* amorphous SiO2 with 1.4 free OH per nm², etch step (*O)SiF3 + HF(g) + NH3(g) → *OH + NH3(g) + SiF4(g) (HF breaking the last Si-O back bond, with NH3 as the proton's relay; once the site has reacted with 2 HF), at the Si that starts bonded to F at 1.56, F at 1.57, F at 1.58 and O at 1.59 Å, whose 1.59 Å bond breaks, 1.45 nm² cell: r2SCAN+rVV10 (remark: one patch of a glass that a learned potential made; one site of one small amorphous model; the saddle covers only a later part of the step; the surface is metastable, as it has a lower form; so low a frequency is only rough) lower limit of the transition-state imaginary vibrational frequency 82 cm^-1
* H-covered Ge(001)-2×1, reaction GeH4(g) + H* → GeH3* + H2(g) (exchange with a surface group; the molecule's Ge atom gives one of its own H atoms to the leaving group, and takes the surface's) at a surface Sn atom next to Ge, 2.56 nm² cell: r2SCAN+rVV10 lower limit of the transition-state imaginary frequency 1145 cm^-1